Calculated properties

Ge8SSe3Te4 (space group Pm, no. 6), Bi_Te (site 4 of 4), 1 in 8 / MACE-MPA-0 (machine-learned potential) (remark: doubtful: it includes the strain energy of another functional's geometry) / ΔE_sub: 1.02 eV